{"compound": "a shorted capacitor of polar (Pca21) Hf0.5Zr0.5O2 (001) between Mo(110) electrodes", "system": "8 cation planes thick, ordered alloy, bcc Mo strained to fit the film, abrupt single-domain model, polarization counted from cubic fluorite, with 1/2 O added and 1/2 H added for each outermost cation at its top interface, at the bottom electrode", "method": "PBEsol on r²SCAN+rVV10 geometries", "remark": "the same calculation in r2SCAN+rVV10 missed its lab check; includes any change in the interface's bonding", "change in the electron barrier on polarization switching (pointing away from the electrode minus toward it) [eV]": 0.18}
{"compound": "a shorted capacitor of tetragonal (P4mm) BaTiO3 (001) between Ir-ended IrAl(001) electrodes", "system": "16 cation planes thick, ending in TiO2 below and BaO above, CsCl-type IrAl strained to fit the film, abrupt single-domain model, at the bottom electrode", "method": "PBEsol with a finer k-mesh on r²SCAN+rVV10 geometries", "remark": "the same calculation in r2SCAN+rVV10 missed its lab check; the electrode is strained by up to 6.2%; a band edge may be pinned at the Fermi level; carriers spilled into the film in r2SCAN+rVV10, so barriers and fields reflect a pinned band edge, not the interface; includes any change in the interface's bonding", "change in the electron barrier on polarization switching (pointing away from the electrode minus toward it) [eV]": 0.35}
{"compound": "wurtzite Al0.67Sc0.33N(0001) sandwiched between short-circuited Ti(0001) electrodes", "system": "8 cation planes thick, ordered alloy with zigzag chains of the rarer cation, hcp Ti strained to fit the film, single domain", "method": "PBEsol on r²SCAN+rVV10 geometries", "remark": "the same calculation in r2SCAN+rVV10 missed its lab check; an electrode reconstructed; an interface reacted; includes any change in the interface's bonding", "change in the electron barrier on polarization switching (pointing away from the electrode minus toward it) [eV]": -0.21}
{"compound": "T-phase (P4mm) PbTiO3 (001) layer between two grounded Pd (001) contacts", "system": "16 cation planes thick, ending in TiO2 below and PbO above, fcc Pd strained to fit the film, abrupt single-domain model, at the top electrode", "method": "PBEsol with a finer k-mesh on r²SCAN+rVV10 geometries", "remark": "the same calculation in r2SCAN+rVV10 missed its lab check; carriers spilled into the film in r2SCAN+rVV10, so barriers and fields reflect a pinned band edge, not the interface; includes any change in the interface's bonding", "change in the electron barrier on polarization switching (pointing away from the electrode minus toward it) [eV]": 0.71}
{"compound": "short-circuited metal-ferroelectric-metal stack of orthorhombic Pca2_1 ZrO2(001) with SrO-terminated SrVO3(001) on both sides", "system": "8 cation planes thick, cubic perovskite SrVO3 strained to fit the film, abrupt single-domain model, polarization counted from cubic fluorite", "method": "LDA on r²SCAN+rVV10 geometries", "remark": "the same calculation in r2SCAN+rVV10 missed its lab check; the electrode is strained by up to 6.3%; sensitive to spin; includes any change in the interface's bonding", "change in the electron barrier on polarization switching (pointing away from the electrode minus toward it) [eV]": -0.22}
{"compound": "T-phase (P4mm) PbTiO3 (001) layer between two grounded Ag (001) contacts", "system": "17 cation planes thick, ending in PbO, fcc Ag strained to fit the film, abrupt single-domain model", "method": "LDA on r²SCAN+rVV10 geometries", "remark": "the same calculation in r2SCAN+rVV10 missed its lab check; the electrode is strained by up to 5.0%; sensitive to the k-mesh; a band edge is near the Fermi level in r2SCAN+rVV10, so carriers may spill into the film; includes any change in the interface's bonding", "change in the electron barrier on polarization switching (pointing away from the electrode minus toward it) [eV]": 1.33}
{"compound": "wurtzite Al0.67Sc0.33N(0001) film sandwiched between N-terminated HfN(111) electrodes under short-circuit conditions", "system": "8 cation planes thick, ordered alloy with zigzag chains of the rarer cation, rock-salt HfN strained to fit the film, abrupt single-domain model", "method": "r²SCAN+rVV10", "remark": "this method missed its lab check; an electrode reconstructed; includes any change in the interface's bonding", "change in the electron barrier on polarization switching (pointing away from the electrode minus toward it) [eV]": 0.83, "change in the electron barrier on polarization switching (pointing away from the electrode minus toward it, scaled to a thick film) [eV]": 0.89, "effective screening length [Å]": 0.037}
{"compound": "Pca2_1 Hf0.5Zr0.5O2(111) ferroelectric capacitor with Pt(111) electrodes under short-circuit boundary conditions", "system": "6 cation planes thick, ordered alloy, fcc Pt strained to fit the film, abrupt single-domain model, polarization counted from cubic fluorite", "method": "TASK on r²SCAN+rVV10 geometries", "remark": "the same calculation in r2SCAN+rVV10 missed its lab check; an electrode reconstructed; includes any change in the interface's bonding", "change in the electron barrier on polarization switching (pointing away from the electrode minus toward it) [eV]": 0.01}
{"compound": "a shorted capacitor of wurtzite ZnO (0001) between Si-ended CoSi2(111) electrodes", "system": "8 cation planes thick, fluorite-type CoSi2 strained to fit the film, abrupt single-domain model", "method": "RPBE on r²SCAN+rVV10 geometries", "remark": "the same calculation in r2SCAN+rVV10 missed its lab check; an electrode reconstructed; carriers spilled into the film in r2SCAN+rVV10, so barriers and fields reflect a pinned band edge, not the interface; includes any change in the interface's bonding", "change in the electron barrier on polarization switching (pointing away from the electrode minus toward it) [eV]": -0.85}
{"compound": "short-circuited TiB2(0001)/Al0.75Sc0.25N(0001)/TiB2(0001) capacitor with a wurtzite film and Ti-terminated electrodes", "system": "8 cation planes thick, ordered alloy with zigzag chains of the rarer cation, AlB2-type TiB2 strained to fit the film, abrupt single-domain model", "method": "r²SCAN+rVV10", "remark": "this method missed its lab check; the electrode is strained by up to 6.8%; includes any change in the interface's bonding", "change in the electron barrier on polarization switching (pointing away from the electrode minus toward it) [eV]": -0.47, "change in the electron barrier on polarization switching (pointing away from the electrode minus toward it, scaled to a thick film) [eV]": -0.46, "effective screening length [Å]": -0.017}
{"compound": "Pca2_1 HfO2(111) ferroelectric capacitor with Al(111) electrodes under short-circuit boundary conditions", "system": "6 cation planes thick, fcc Al strained to fit the film, abrupt single-domain model, polarization counted from cubic fluorite", "method": "r²SCAN+rVV10", "remark": "this method missed its lab check; includes any change in the interface's bonding", "change in the electron barrier on polarization switching (pointing away from the electrode minus toward it) [eV]": -0.17, "change in the electron barrier on polarization switching (pointing away from the electrode minus toward it, scaled to a thick film) [eV]": -0.16, "effective screening length [Å]": -0.021}
{"compound": "T-phase (P4mm) PbZr0.5Ti0.5O3 (001) layer between two grounded Ag (001) contacts", "system": "17 cation planes thick, ending in PbO, ordered alloy, fcc Ag strained to fit the film, single domain", "method": "PBEsol on r²SCAN+rVV10 geometries", "remark": "the same calculation in r2SCAN+rVV10 missed its lab check; an interface reacted; includes any change in the interface's bonding", "change in the electron barrier on polarization switching (pointing away from the electrode minus toward it) [eV]": 0.35}
{"compound": "a shorted capacitor of wurtzite AlN (0001) between Pt(110) electrodes", "system": "8 cation planes thick, fcc Pt strained to fit the film, abrupt single-domain model", "method": "r²SCAN+rVV10", "remark": "this method missed its lab check; an electrode reconstructed; includes any change in the interface's bonding", "change in the electron barrier on polarization switching (pointing away from the electrode minus toward it) [eV]": 0.15, "change in the electron barrier on polarization switching (pointing away from the electrode minus toward it, scaled to a thick film) [eV]": 0.15, "effective screening length [Å]": 0.005}
{"compound": "short-circuited metal-insulator-metal stack of hexagonal wurtzite AlN(0001) with NiO2-terminated LaNiO3(001) on both sides", "system": "8 cation planes thick, cubic perovskite LaNiO3 strained to fit the film, single domain", "method": "PBEsol with a finer k-mesh on r²SCAN+rVV10 geometries", "remark": "the same calculation in r2SCAN+rVV10 missed its lab check; an electrode reconstructed; an interface reacted; sensitive to spin; includes any change in the interface's bonding", "change in the electron barrier on polarization switching (pointing away from the electrode minus toward it) [eV]": -0.15}
{"compound": "(001)-oriented polar orthorhombic HfO2 (space group Pca2_1) between short-circuited nitrogen-terminated TaN(111) electrodes", "system": "8 cation planes thick, rock-salt TaN strained to fit the film, abrupt single-domain model, polarization counted from cubic fluorite", "method": "LDA on r²SCAN+rVV10 geometries", "remark": "the same calculation in r2SCAN+rVV10 missed its lab check; an electrode reconstructed; includes any change in the interface's bonding", "change in the electron barrier on polarization switching (pointing away from the electrode minus toward it) [eV]": -1.38}
{"compound": "a shorted capacitor of wurtzite AlN (0001) between Ag(111) electrodes", "system": "8 cation planes thick, fcc Ag strained to fit the film, abrupt single-domain model", "method": "r²SCAN+rVV10", "remark": "this method missed its lab check; the electrode is strained by up to 5.3%; an electrode reconstructed; includes any change in the interface's bonding", "change in the electron barrier on polarization switching (pointing away from the electrode minus toward it) [eV]": 1.28, "change in the electron barrier on polarization switching (pointing away from the electrode minus toward it, scaled to a thick film) [eV]": 1.35, "effective screening length [Å]": 0.044}
{"compound": "a shorted capacitor of polar (Pca21) Hf0.5Zr0.5O2 (001) between Ti-ended TiN(111) electrodes", "system": "8 cation planes thick, ordered alloy, rock-salt TiN strained to fit the film, abrupt single-domain model, polarization counted from cubic fluorite, with 1/2 O removed for each outermost cation at its top interface, at the top electrode", "method": "PBEsol with a finer k-mesh on r²SCAN+rVV10 geometries", "remark": "the same calculation in r2SCAN+rVV10 missed its lab check; includes any change in the interface's bonding", "change in the electron barrier on polarization switching (pointing away from the electrode minus toward it) [eV]": 0.34}
{"compound": "wurtzite Al0.67Sc0.33N(0001) film sandwiched between Zr-terminated ZrN(111) electrodes under short-circuit conditions", "system": "8 cation planes thick, ordered alloy with zigzag chains of the rarer cation, rock-salt ZrN strained to fit the film, abrupt single-domain model", "method": "PBEsol with a finer k-mesh on r²SCAN+rVV10 geometries", "remark": "the same calculation in r2SCAN+rVV10 missed its lab check; a band edge may be pinned at the Fermi level; includes any change in the interface's bonding", "change in the electron barrier on polarization switching (pointing away from the electrode minus toward it) [eV]": 0.38}
{"compound": "T-phase (P4mm) PbTiO3 (001) layer between two grounded Pt (001) contacts", "system": "17 cation planes thick, ending in TiO2, at -3% biaxial strain, fcc Pt strained to fit the film, abrupt single-domain model", "method": "RPBE on r²SCAN+rVV10 geometries", "remark": "the same calculation in r2SCAN+rVV10 missed its lab check; includes any change in the interface's bonding", "change in the electron barrier on polarization switching (pointing away from the electrode minus toward it) [eV]": -0.21}
{"compound": "a shorted capacitor of wurtzite GaN (0001) between O-ended RuO2(101) electrodes", "system": "8 cation planes thick, rutile RuO2 strained to fit the film, single domain", "method": "PBEsol on r²SCAN+rVV10 geometries", "remark": "the same calculation in r2SCAN+rVV10 missed its lab check; the electrode is strained by up to 5.2%; an electrode reconstructed; an interface reacted; includes any change in the interface's bonding", "change in the electron barrier on polarization switching (pointing away from the electrode minus toward it) [eV]": 0.71}
{"compound": "parallel-plate capacitor of wurtzite-type Al0.67Sc0.33N(0001) with both Pt(111) plates grounded", "system": "8 cation planes thick, ordered alloy with zigzag chains of the rarer cation, fcc Pt strained to fit the film, abrupt single-domain model, with 1/3 H added for each outermost cation at its top interface, at the top electrode", "method": "spin-polarized r²SCAN+rVV10 on geometries relaxed without spin", "remark": "the same calculation in r2SCAN+rVV10 missed its lab check; includes any change in the interface's bonding", "change in the electron barrier on polarization switching (pointing away from the electrode minus toward it) [eV]": -0.14}
{"compound": "wurtzite Al0.67Sc0.33N(0001) film sandwiched between Ti-terminated TiN(111) electrodes under short-circuit conditions", "system": "8 cation planes thick, ordered alloy with zigzag chains of the rarer cation, rock-salt TiN strained to fit the film, abrupt single-domain model, with 1/3 N removed for each outermost cation at its top interface, at the top electrode", "method": "PBEsol on r²SCAN+rVV10 geometries", "remark": "the same calculation in r2SCAN+rVV10 missed its lab check; the electrode is strained by up to 5.6%; a band edge may be pinned at the Fermi level; includes any change in the interface's bonding", "change in the electron barrier on polarization switching (pointing away from the electrode minus toward it) [eV]": -0.13}
{"compound": "short-circuited W(110)/Pca2_1-Hf0.5Zr0.5O2(001)/W(110) heterostructure", "system": "8 cation planes thick, ordered alloy, bcc W strained to fit the film, abrupt single-domain model, polarization counted from cubic fluorite, with 1/2 O removed and 1/2 F added for each outermost cation at its top interface, at the bottom electrode", "method": "TASK on r²SCAN+rVV10 geometries", "remark": "the same calculation in r2SCAN+rVV10 missed its lab check; includes any change in the interface's bonding", "change in the electron barrier on polarization switching (pointing away from the electrode minus toward it) [eV]": -0.29}
{"compound": "short-circuited Nb(110)/Pca2_1-Hf0.5Zr0.5O2(001)/Nb(110) heterostructure", "system": "8 cation planes thick, ordered alloy, bcc Nb strained to fit the film, abrupt single-domain model, polarization counted from cubic fluorite", "method": "RPBE on r²SCAN+rVV10 geometries", "remark": "the same calculation in r2SCAN+rVV10 missed its lab check; includes any change in the interface's bonding", "change in the electron barrier on polarization switching (pointing away from the electrode minus toward it) [eV]": 0.19}
{"compound": "P4mm BaTiO3(001) slab between two RuO2-terminated SrRuO3(001) electrodes held at the same potential", "system": "17 cation planes thick, ending in BaO, cubic perovskite SrRuO3 strained to fit the film, abrupt single-domain model, with Ca in place of all the outermost cations at its top interface, at the top electrode", "method": "spin-polarized r²SCAN+rVV10 on geometries relaxed without spin", "remark": "the same calculation in r2SCAN+rVV10 missed its lab check; sensitive to spin; a band edge is near the Fermi level in r2SCAN+rVV10, so carriers may spill into the film; includes any change in the interface's bonding", "change in the electron barrier on polarization switching (pointing away from the electrode minus toward it) [eV]": 0.73}
{"compound": "parallel-plate capacitor of wurtzite-type Al0.86Sc0.14N(0001) with both Mo(111) plates grounded", "system": "8 cation planes thick, ordered alloy with zigzag chains of the rarer cation, bcc Mo strained to fit the film, abrupt single-domain model", "method": "RPBE on r²SCAN+rVV10 geometries", "remark": "the same calculation in r2SCAN+rVV10 missed its lab check; the electrode is strained by up to 5.8%; includes any change in the interface's bonding", "change in the electron barrier on polarization switching (pointing away from the electrode minus toward it) [eV]": 0.25}
{"compound": "a shorted capacitor of polar (Pca21) ZrO2 (001) between Mo(110) electrodes", "system": "8 cation planes thick, bcc Mo strained to fit the film, abrupt single-domain model, polarization counted from cubic fluorite", "method": "LDA on r²SCAN+rVV10 geometries", "remark": "the same calculation in r2SCAN+rVV10 missed its lab check; includes any change in the interface's bonding", "change in the electron barrier on polarization switching (pointing away from the electrode minus toward it) [eV]": 0.20}
{"compound": "short-circuited Cu(111)/Pca2_1-Hf0.5Zr0.5O2(001)/Cu(111) heterostructure", "system": "8 cation planes thick, ordered alloy, fcc Cu strained to fit the film, abrupt single-domain model, polarization counted from cubic fluorite", "method": "LDA on r²SCAN+rVV10 geometries", "remark": "the same calculation in r2SCAN+rVV10 missed its lab check; includes any change in the interface's bonding", "change in the electron barrier on polarization switching (pointing away from the electrode minus toward it) [eV]": -0.40}
{"compound": "wurtzite AlN(0001) film sandwiched between Ti-terminated TiN(111) electrodes under short-circuit conditions", "system": "6 cation planes thick, rock-salt TiN strained to fit the film, abrupt single-domain model", "method": "PBEsol on r²SCAN+rVV10 geometries", "remark": "the same calculation in r2SCAN+rVV10 missed its lab check; the film is so thin that its interfaces distort its middle; sensitive to spin; includes any change in the interface's bonding", "change in the electron barrier on polarization switching (pointing away from the electrode minus toward it) [eV]": -0.22}
{"compound": "Pca2_1 Hf0.5Zr0.5O2(111) ferroelectric capacitor with Au(111) electrodes under short-circuit boundary conditions", "system": "6 cation planes thick, ordered alloy, fcc Au strained to fit the film, abrupt single-domain model, polarization counted from cubic fluorite", "method": "TASK on r²SCAN+rVV10 geometries", "remark": "the same calculation in r2SCAN+rVV10 missed its lab check; the electrode is strained by up to 7.2%; an electrode reconstructed; includes any change in the interface's bonding", "change in the electron barrier on polarization switching (pointing away from the electrode minus toward it) [eV]": 0.44}
{"compound": "a shorted capacitor of polar (Pca21) Hf0.5Zr0.5O2 (111) between Cr(111) electrodes", "system": "6 cation planes thick, ordered alloy, bcc Cr strained to fit the film, abrupt single-domain model, polarization counted from cubic fluorite", "method": "RPBE on r²SCAN+rVV10 geometries", "remark": "the same calculation in r2SCAN+rVV10 missed its lab check; the electrode is strained by up to 6.0%; sensitive to spin; includes any change in the interface's bonding", "change in the electron barrier on polarization switching (pointing away from the electrode minus toward it) [eV]": -0.38}
{"compound": "wurtzite AlN(0001) sandwiched between short-circuited Zr(0001) electrodes", "system": "8 cation planes thick, hcp Zr strained to fit the film, single domain", "method": "PBEsol on r²SCAN+rVV10 geometries", "remark": "the same calculation in r2SCAN+rVV10 missed its lab check; an electrode reconstructed; an interface reacted; includes any change in the interface's bonding", "change in the electron barrier on polarization switching (pointing away from the electrode minus toward it) [eV]": -0.45}